Calculated properties

Formula & Symmetry & Case & Functional & Work function [eV] \\
\hline
Ti₆C₅ & - & (110)-oriented slab, t ≈ 9 Å, outermost Ti atoms replaced with Hf & DFT-LDA & 2.85 \\
(010)-oriented MoWGe₂Si₂ surface & Amm2 & d_slab = 6.9 Å & r2SCAN+SOC & 4.34 \\
(010)-oriented RhTaGe surface & Pnma & d_slab = 3.8 Å & TASK & 4.16 \\
(10-10)-oriented NiMoAs surface & P-62m & d_slab = 20.6 Å & GGA-PBEsol & 4.31 \\